IrNi3Si4 in Pm / PET-OMat-S (machine-learned potential) / formation enthalpy -0.53 eV per atom
ordered TaVGe0.5Si3.5 in Imm2 / AM05 / formation enthalpy -0.49 eV per atom
aluminium orthophosphate (AlPO4) in Pnma / LDA / formation enthalpy -2.87 eV per atom; vs measured: AlPO4 (phase not stated): formation enthalpy = -1733.8 kJ/mol (single crystal, 298 K)
L12 Fe3Pt in Pm-3m / vdW-DF-cx (remark: doubtful: it includes the strain energy of another functional's geometry) / formation enthalpy -0.04 eV per atom
Cd2ZnTe3 in Cm / PET-MAD-S 1.6 (machine-learned potential) / formation enthalpy -0.57 eV per atom
CdSnTe2 in P4mm / rev-vdW-DF2 / formation enthalpy -0.05 eV per atom
ordered Cd0.5Zn0.5O in R3m / GGA-PBE / formation enthalpy -1.17 eV per atom
Cu3Au-type Au3Li / PET-OMAD-S (machine-learned potential) / formation enthalpy -0.36 eV per atom
ordered Ba0.5Sr0.5HfO3 in Fm-3m / WC / formation enthalpy -3.40 eV per atom
Al4Te2SeS in P3m1 / PBE+D3 / formation enthalpy -0.53 eV per atom
ordered Ga0.25Al0.75N in P3m1 / WC (remark: doubtful: it includes the strain energy of another functional's geometry) / formation enthalpy -1.30 eV per atom
In2CS in P3m1 / GGA-PBEsol (remark: doubtful) / formation enthalpy 0.26 eV per atom